Simulation summary

| crystal | symmetry | system | theory | calculated energy band gap [eV] |
|---|---|---|---|---|
| RuCuAl2 | Fm-3m | (110) surface, 10.5 Å film | DFT (LDA) | 0.00 |